Calculated properties

[DFT (LDA)] Co6NiTa2Sn2 (P3m1): density of states within about 0.4 eV of the Fermi level = 1.119 states/eV per atom
[r2SCAN+D4] GaIn3AlN5 (R3m), -2.25% uniaxial strain along [11-20]: volume = 13 Å³/atom